* S₂SeSn₃ in #10, same cell size and shape as Pb₃S₂Se: DFT-PBEsol mean distance to the nearest neighbour 2.964 Å, mean distance from the Sn site to its 6 nearest neighbours 2.981 Å